{"formula": "Sc₂TaMn", "sg": "No. 44", "xc": "r²SCAN", "B_0 [GPa]": 107}